DFT results

Compound  System  Method  Remark  Oxygen-17 quadrupolar coupling C_Q [MHz]  Quadrupolar asymmetry
melt-quenched amorphous InGaZnO4 (quench rate 270 K/ps)  O atom (bonded to 3 In, 1 Ga and 1 Zn; to 2 In, 1 Ga and 1 Zn without the defect; 3.11 Å from the defect) at an O vacancy holding two H (charge 0; as two H on metals; the missing O was bonded to 1 In, 1 Ga and 2 Zn; nearest metals Ga at 1.9 Å, Zn at 2.1 Å, Zn at 3.1 Å, In at 3.3 Å and In at 3.4 Å)  DFT (r2SCAN)  such values missed their lab check; a learned potential made the glass; includes a lasting rearrangement of the glass; the sign means little, as η is near 1  1.26  0.94